Within r2SCAN+rVV10, La4CoC [P2/m] is found to have an average Bader charge of La of 0.84 e, an average Bader charge of Co of -1.44 e and an average Bader charge of C of -1.90 e. Within r²SCAN, RbSr(BH4)3 [Pna21] is found to have an average Bader charge of Rb of 0.89 e, an average Bader charge of Sr of 1.63 e, an average Bader charge of B of 1.78 e and an average Bader charge of H of -0.66 e. Within r2SCAN+rVV10, Tl2ScGaI6 [R3] is found to have an average Bader charge of Tl of 0.64 e, an average Bader charge of Sc of 1.79 e, an average Bader charge of Ga of 0.58 e and an average Bader charge of I of -0.61 e. NbFeNi [Imma] was studied in r²SCAN, where its average Bader charge of Nb equals 0.88 e, its average Bader charge of Fe equals -0.21 e and its average Bader charge of Ni equals -0.67 e. Within r²SCAN, AuGeS [Pca21] is found to have an average Bader charge of Au of -0.16 e, an average Bader charge of Ge of 0.79 e and an average Bader charge of S of -0.63 e. Within r²SCAN, CaMg6In2 [P4/mmm] is found to have an average Bader charge of Ca of 1.40 e, an average Bader charge of Mg of 0.48 e and an average Bader charge of In of -2.16 e. Within r2SCAN+rVV10, In4GeS3 [Pmmn] is found to have an average Bader charge of In of 0.91 e, an average Bader charge of Ge of -0.51 e and an average Bader charge of S of -1.04 e. Within r2SCAN+rVV10, Ba3CeZrS6 [R-3c] is found to have an average Bader charge of Ba of 1.48 e, an average Bader charge of Ce of 1.73 e, an average Bader charge of Zr of 1.98 e and an average Bader charge of S of -1.36 e.